rutile-type zirconia (001) surface, 8.1 Å thick by PBEsol → CBM depth below vacuum 2.2 eV; vs observed: ZrO2 (phase not stated): electron affinity 2.4 eV
SrBiO2I (space group Cmcm), (100) surface, 8.8 Å film by HSEsol → CBM depth below vacuum 4.4 eV
trigonal tin dioxide (SnO₂) (space group P3₂21, #154), (0001) surface, 8.5 Å thick by PBE → CBM depth below vacuum 5.7 eV; vs observed: SnO2 (P42/mnm): electron affinity 4.5 eV
rhombohedral ZnSiPAs (112̄0) surface (space group R3m, #160), 3.8 Å thick by WC → CBM depth below vacuum 4.2 eV
Si3H (space group P-3m1), sheet, 2 layers by WC → CBM depth below vacuum 3.8 eV
MgCdZnO3 (space group P3m1), (11-20) surface, 7.8 Å film by PBE → CBM depth below vacuum 4.7 eV
trigonal ordered InSe₀.₅S₀.₅ (space group P3̄m1, #164), nanosheet, 3 layers thick by HSEsol (remark: doubtful) → CBM depth below vacuum 4.7 eV
monoclinic ordered Hf₀.₅Zr₀.₅S₂ (space group C2/m, #12), nanosheet, 1 ML by HSE06@PBE → CBM depth below vacuum 4.9 eV
GeBiSbTe₄, nanosheet by PBE → CBM depth below vacuum 4.2 eV
rhombohedral Al₂CS (112̄0) surface (space group R3m, #160), 3.5 Å thick by r²SCAN+D3(BJ) → CBM depth below vacuum 2.8 eV
berndtite (tin disulfide) (space group P3̄m1, #164), nanosheet, 1 ML by r²SCAN+D3(BJ) → CBM depth below vacuum 5.2 eV; vs observed: SnS2 (P-3m1): electron affinity 4.2 eV
ZnGeCSe (space group R3m), (11-20) surface, 3.5 Å film by PBE → CBM depth below vacuum 3.6 eV